Simulation summary

| Crystal | Space group | System | Functional | Remark | N(E) within ~0.2 eV of E<sub>F</sub> [states/eV per atom] |
|---|---|---|---|---|---|
| Nb7Cu | P4/mmm | on the lattice of Nb7Au | GGA-PBEsol | doubtful: the average over energy may be far from the value at the Fermi level itself, and can even change the other way | 1.016 |